r²SCAN+rVV10 gives a GaP(110)/CaTe(100) junction a work of separation W_sep of 0.308 J/m², a closest atomic contact across the interface of 2.83 Å and an interfacial dipole energy of 0.510 eV.
r²SCAN+rVV10 gives an Ag(100)/Lu(10-10) junction, coincidence cell 4 a work of separation W_sep of 2.62 J/m², a closest atomic contact across the interface of 2.79 Å and a contact potential difference of 0.689 eV.
r²SCAN+rVV10 gives a TiSi2(021) [Cmcm]/Ag3AsSe3(11-20) junction (remark: this method failed a lab check: work of separation) a work of separation W_sep of 1.34 J/m².
r²SCAN+rVV10 gives a GdTaO4(001)/orthorhombic BaTiO3(010) junction a work of separation W_sep of 1.70 J/m², a closest atomic contact across the interface of 2.11 Å and an interfacial dipole energy of 0.860 eV.
r²SCAN+rVV10 predicts that an YH2(111)/HfTe3(001) junction has a work of separation W_sep of 1.11 J/m², a closest atomic contact across the interface of 2.84 Å and a contact potential difference of -2.12 eV.
r²SCAN+rVV10 gives Fm-3m TiN(100) on Pnma Ni2Si(001) a work of separation W_sep of 2.26 J/m², a closest atomic contact across the interface of 1.86 Å and a contact potential difference of -1.85 eV.
r²SCAN+rVV10 gives I41/amd Sn(110) on Pmmn Cu3Sn(021) a work of separation W_sep of 1.48 J/m², a closest atomic contact across the interface of 2.58 Å and a contact potential difference of 0.0309 eV.
r²SCAN+rVV10 predicts that a NiO(100)/AlAs(100) junction has a work of separation W_sep of 1.45 J/m², a closest atomic contact across the interface of 1.79 Å and an interfacial dipole energy of -1.32 eV.